Calculated properties

At the RPBE on r2SCAN geometries level, interstitial Ti in amorphous ZrB2 (seeded in the largest open-volume sites and relaxed, site-averaged) (remark: the same calculation in r2SCAN missed its lab check; a learned potential made the glass; some hops end in hardly any well; single hops understate the barrier to diffusion) shows an energy barrier of the most facile single hop of 2.26 eV and a solution energy at the saddle point of the lowest-barrier hop, relative to bulk Ti of 2.28 eV.
At the HSE06 hybrid DFT level, an Ir atom occupying a Ti lattice site (Ir_Ti) in rutile titanium dioxide (P42/mnm) (spin-polarized, total moment 2 μB at charge state +3 and 3 μB at charge state +2) (remark: the spin is unsure; depends on the cell's size; such values missed their lab check) shows a relaxation energy in charge state +3, from the equilibrium geometry of charge state +2 of 0.61 eV, a Huang–Rhys factor on the q = +3 potential energy surface, starting from the q = +2 structure of 11, an effective mode energy in charge state +3, one-dimensional +3/+2 configuration coordinate of 43 meV, a relaxation energy in charge state +2, from the equilibrium geometry of charge state +3 of 0.63 eV, a Huang–Rhys factor on the q = +2 potential energy surface, starting from the q = +3 structure of 11 and an effective mode energy in charge state +2, one-dimensional +3/+2 configuration coordinate of 44 meV.
At the LAK on r2SCAN geometries level, an In atom (with a share of the trapped electrons; neighbours O at 2.13, 2.19, 2.21 and 2.39 Å; nearest metal Ga at 2.86 Å; 1.9 Å from the defect) at an O vacancy (charge 0; the missing O was bonded to 2 In and 1 Ga; nearest metals Ga at 1.6 Å, In at 1.9 Å, In at 2.6 Å, Ga at 3.1 Å and In at 3.6 Å) in indium gallium oxide (amorphous, 2 In per 1 Ga) (remark: such values missed their lab check, which had only other elements; a learned potential made the glass; the sign means little, as η is near 1) shows a QCC C_Q for In-115 of -220 MHz and a η (EFG) of 0.85.
According to RPBE//rev-vdW-DF2, the reaction SiH3N(CH3)2* → SiH2N(CH3)2* + H* on Si-terminated Mo3Si(110) precovered with 8.9 Si per nm² (1.35 nm² cell) has a transition-state energy relative to the gas-phase reactant of 0.56 eV.
According to HSE06 (relaxed in HSE06), F on O's site in amorphous Ga-Zn oxide (Ga:Zn = 1:1) (mean over sites, Fermi level at the conduction band minimum, against ½F2 and ½O2) (remark: a learned potential made the glass; not checked against measurements; some of its traps are shallow in r2SCAN, and may ionise in a larger cell) has a formation energy in charge state -1 of 0.35 eV.
According to rev-vdW-DF2, the reaction Rh(acac)(CO)2* → Rh(CH3C(O)CHC(CH2)O)(CO)2* + H* on Rh(211) precovered with 1.7 acac per nm² (1.78 nm² cell, acac: acetylacetonate) has a carbon-hydrogen distance in the activated complex (bond being broken) of 1.64 Å, an imaginary frequency of the transition state (magnitude, rigid slab) of 560 cm-1, a net adsorbate charge at the transition state from Bader analysis of -0.88 e and a ΔE_ZPE‡ for the forward reaction of -0.25 eV.
According to ωB97X-D3(BJ), the transition state of the gas-phase abstraction Rh(EtCp)(cod) + OH → Rh(cyclo[C(CHCH3)CHCHCHCH])(cod) + H2O (doublet path; cod: 1,5-cyclooctadiene) has a bond-breaking C···H distance of 1.34 Å, a Mayer bond order for the C-H bond being cleaved of 0.54, a forming O–H bond length of 1.27 Å and a Mayer bond index for the forming O-H bond of 0.43.
At the HSE06 on r2SCAN geometries level, α-Ga2O3 (R-3c) with Nb at 3.12% of the Ga positions and a dopant density of 1.3 × 10²¹ /cm³ (periodic dopants in the neutral charge state, lattice vectors of the r2SCAN-relaxed undoped host, spin-orbit effects omitted) (remark: not checked against measurements) shows a total spin moment per impurity of 2 μ_B, an on-site magnetic moment of niobium of 1.52 μ_B and a magnetic moment μ_NN on the neighbors of Nb of 0.04 μ_B.